NiBiF6 (R-3), Mn_Ni center, 1 of 4 replaced
functional: PBEsol+DMFT
maximum long-time d-shell magnetic moment in the paramagnetic phase: 2.954 μ_B
highest instantaneous on-site magnetic moment of the d electrons: 3.075 μ_B

Ni2TiHfGe4 (P4mm)
functional: PBEsol+DMFT
maximum long-time d-shell magnetic moment in the paramagnetic phase: 0.163 μ_B
highest instantaneous on-site magnetic moment of the d electrons: 1.625 μ_B

MgScCrS4 (Imma), neutral Cr-on-Mg antisite, 28-atom cell
functional: PBEsol+DMFT
maximum long-time d-shell magnetic moment in the paramagnetic phase: 3.968 μ_B
highest instantaneous on-site magnetic moment of the d electrons: 4.078 μ_B

Mn8Ge (I4/mmm)
functional: PBEsol+DMFT
maximum long-time d-shell magnetic moment in the paramagnetic phase: 0.576 μ_B
highest instantaneous on-site magnetic moment of the d electrons: 2.115 μ_B
mass enhancement m*/m: 1.741